Simulation summary

Calculations on Zn3AgCu2 [P4/mmm] with DFT-PBEsol (remark: doubtful) yield an intraband plasma energy for polarisation parallel to the c axis of 8.811 eV.